Simulation summary

PBEsol predicts that As substituting for Co (12-fold site) in Co2Al5 in P63/mmc (1 in 8) has a density of states within about 0.4 eV of the Fermi energy of 0.324 states/eV per atom.
r2SCAN gives neutral Cd_Mg in Mg2Cd3S5 in Imm2, No. 44 (30 atoms per supercell, pure elements as reference) a ΔE_f of 1.68 eV.
r2SCAN predicts that Zn_Pd in La5PdCu2 in Fmmm, No. 69 (1 of 4 replaced) has a density of states within about 0.4 eV of the Fermi energy of 1.156 states/eV per atom.
PBEsol predicts that neutral Vac_C (site 2 of 3) in Ge7Si2C3 in Cm, No. 8 (36 atoms per supercell, pure elements as reference) has a ΔE_f of 0.46 eV.
r2SCAN predicts that Gd_Nb (8-fold site) in pentaniobium trisilicide in P6_3/mcm, No. 193 (1 of 20 replaced) has a substitution energy of 2.40 eV.
PBEsol gives Ti2Ru5Al3 in P2/m, No. 10 a volume of 13.6 Å³/atom.
PBEsol gives the Pd2Te2SeS (100) surface in P2_1, No. 4 (12.2 Å thick) a vacuum work function of 4.83 eV.
PET-MAD-S 1.6 (machine-learned potential) predicts that Mg3Hf3Zr in P63/m has a bulk modulus B_0 of 67 GPa.
MS1 gives neutral Vac_Nb (site 3 of 5) in TiNb14Al in P4/mmm, No. 123 (32 atoms per supercell, pure elements as reference) (remark: doubtful: it includes the strain energy of another functional's geometry) a ΔE_f of 3.14 eV.
PBEsol+DMFT predicts that Hf_Ni in O1-nickel(IV) oxide in P-3m1, No. 164 (1 of 9 replaced) has a largest paramagnetic-state d-shell local moment at long times of 0.036 μB and a largest instantaneous d-electron local moment of 1.198 μB.
PBEsol gives the (110) surface of Sc2ZnGa in Fm-3m (11.7 Å film) a vacuum work function of 3.97 eV.
r2SCAN gives Cr2Ti3NbN6 in P3m1, No. 156 an a-axis length of 3.001 angstrom and a lattice parameter c of 14.65 angstrom.
HSE06 predicts that neutral Si_Sn in Ti4SnSiN2 in P-6m2, No. 187 (simulation box of 32 atoms) has a density of states within about 0.4 eV of the Fermi energy of 0.434 states/eV per atom.
r2SCAN predicts that the SrMgSn (001) surface in Pnma, No. 62 (4.4 Å thick) has an ionisation energy of 2.71 eV.
SevenNet-l3i5 (machine-learned potential) gives YScPd2 in Fm-3m, No. 225 (remark: without LO-TO splitting) a highest Γ-point phonon frequency of 200 cm-1.
PBEsol predicts that the (11-20) surface of RuCo3Cu in R3m (7.6 Å film) has a surface energy σ of 2.60 J/m^2.
optPBE-vdW gives neutral Fe_Si in Mn4Fe2GeSi in P-4m2, No. 115 (32 atoms per supercell, pure elements as reference) (remark: doubtful: it includes the strain energy of another functional's geometry) a ΔE_f of 1.94 eV.
HSE06 gives neutral Vac_C (next to 3 Si and 1 Ti) in TiSi2NbC4 in P3m1, No. 156 (simulation box of 32 atoms) a density of states within about 0.4 eV of the Fermi energy of 0.254 states/eV per atom.
r2SCAN gives Y2NBi in P4/nmm, No. 129 a density of states within about 0.4 eV of the Fermi energy of 0.088 states/eV per atom.
r2SCAN predicts that Pb_Ta in Ta2Co in I4/mcm, No. 140 (25% Pb doping) has a density of states within about 0.4 eV of the Fermi energy of 0.766 states/eV per atom.
HSE06 predicts that Pb substituting for In (site 1 of 3) in Sc5In3N8 in R3m (1 in 9) has a computed highest occupied to lowest unoccupied eigenvalue gap of 0.000 eV.
HSE06 predicts that F_O (4-fold site) in ScHf2NbO8 in C2, No. 5 (1 of 16 replaced) has a substitution energy of 0.11 eV.
HSE06 predicts that Hf6NbC4N3 in Cm, No. 8 has a density of states within about 0.4 eV of the Fermi energy of 0.174 states/eV per atom.
HSE06 predicts that the magnesium sulphate (110) surface in I4_1/amd, No. 141 (4.7 Å thick) has a CBM depth below vacuum of 2.35 eV.
HSE06 gives Nb_Ge in ilmenite-type zinc metagermanate (1 of 8 replaced) (remark: doubtful: it includes the strain energy of another functional's geometry) a substitution energy of -1.56 eV.
HSE06 predicts that neutral Vac_Ge (site 1 of 3) in Sr2PtZn3Ge4 in P-4m2, No. 115 (30 atoms per supercell, pure elements as reference) (remark: doubtful: it includes the strain energy of another functional's geometry) has a ΔE_f of 0.24 eV.
SOGGA11 predicts that a neutral Pd-on-Mg antisite in MgPtPdAg in Pmmm (32-atom cell, from the pure elements) (remark: doubtful: it includes the strain energy of another functional's geometry) has a ΔE_f of 1.86 eV.
r2SCAN predicts that neutral Ca_Zr in CaY2ZrAs4 in P2/m, No. 10 (simulation box of 32 atoms) has an average nearest-neighbor outward relaxation at the defect site of 0.137 angstrom and a greatest distance moved by any host atom of 0.144 angstrom.
r2SCAN predicts that the (110) surface of Zr2TiCu in P4/mmm (6.5 Å film) has an average nearest-neighbor distance ⟨d_NN⟩ of 2.792 angstrom, a film thickness t from the outermost nuclear positions of 4.418 angstrom and a closest atom–atom distance of 2.694 angstrom.
HSE06 predicts that Zr2Ta3Si4 in P2_1/c, No. 14 (remark: doubtful: it includes the strain energy of another functional's geometry) has an enthalpy of formation of -0.93 eV atom⁻¹.
PBEsol gives Mg substituting for Ta in C15 TaV2 in Fd-3m (1 in 8) a substitution energy of 2.14 eV.
HSE06 gives Cu_Ni in HfNbNiGe2 in C2/m, No. 12 (1 of 6 replaced) a density of states within about 0.4 eV of the Fermi energy of 0.351 states/eV per atom.